Simulation summary

[In(C3H3NS)(H2O)5]3+ cation in aqueous media, octahedral, singlet, ligand bound by 1 ring N; ligand, in any protonation state: thiazole | B3LYP-D4/C-PCM with no outer waters | length of the O–H bond to the most positive H atom: 0.974 Å | ZPE correction: 475.8 kJ mol⁻¹ | ligancy of In: 6
diamond cubic Si (Fd-3m, No. 227), chlorine at an interstitial site next to a sulfur substitutional, charge 0, spin 1/2, about Cs symmetry, nucleus: Si with 1 Cl at 2.09 Å and 3 Si at 2.32 to 2.34 Å, 4.77 Å from the atom with the most spin | HSE06 | net unpaired spin inside the atomic Voronoi polyhedron: 0.051 electrons | integrated s spin density inside the atomic PAW sphere: 0.002 electrons | PAW-sphere p spin population of the atom: 0.020 electrons
gaseous SiCl3(NHMe) | PBE0-D3(BJ) | shortest centre–ligand Si–Cl bond length: 2.032 Å | r_max(Si–Cl), central atom to ligand: 2.045 Å | distance from the central Si to the ligand N atom: 1.680 Å | intrinsic atomic orbital charge on the central Si: 1.25 e | q(Si) of the central atom from Bader analysis: 3.02 e
the aqueous cleavage of the In-As bond of In(OH)2(H2O)-AsH2 (a cluster model of InAs) by HCl, 3 further explicit waters, etchant at 1 mol/L, its parts already together, a path on which the metal first binds the new group | ωB97M-V/SMD//B3LYP-D4 (remark: this method missed its lab check; includes the metal's uptake of water; the metal may hold too few waters) | E_elec(RC) rel. to isolated reactants: -123.7 kJ mol⁻¹ | electronic energy change from the separated reactants to the first transition state (forming the In-Cl bond): -113.0 kJ mol⁻¹ | E_el(INT1, bond intact, new non-water group on the metal) − E_el(separated reactants): -137.3 kJ mol⁻¹ | ΔE(TS2, H transfer) relative to separated reactants: -29.3 kJ mol⁻¹ | electronic energy, with respect to the isolated reactants, of the second intermediate with the bond unbroken and a new group other than H2O bound to the metal centre: -81.3 kJ mol⁻¹ | electronic energy of TS3 (In-As bond cleavage) relative to the separated reactants: -64.4 kJ mol⁻¹